Calculated properties

Crystal  Space group  System  Functional  Remark  Isotropic ⁹¹Zr hyperfine coupling a [MHz]
baddeleyite (zirconia)  -  aluminum–chlorine complex (Al_Zr–Cl_O), charge -1, spin 1/2, on the O site with 3 Zr at a mean 2.09 Å, about C1 symmetry, nucleus: Zr with 7 O at 2.03 to 2.33 Å, 3.96 Å from the atom with the most spin  PBEsol on HSE06 geometries  hardly checked against measurements for such a metal; much of the isotropic part may be the PAW potential's error; the isotropic part is numerically unsure by about 3 MHz; the orbital term is left out, and may be large; the isotropic part lacks core polarization  5.83
ordered Hf0.5Zr0.5O2  Pc, No. 7  strontium–vacancy complex (Sr_Hf–V_O), polar orthorhombic phase, Hf and Zr in alternate (001) planes, charge +1, spin 1/2, on the O site with 2 Hf and 1 Zr at a mean 2.11 Å, about C1 symmetry, nucleus: Zr with 7 O at 2.07 to 2.26 Å, 2.07 Å from the atom with the most spin  r2SCAN on HSE06 geometries  this charge is never the stable one; the isotropic part is numerically unsure by about 3 MHz; the isotropic part lacks core polarization; in a test radical the isotropic part was over 25% off the all-electron value  6.19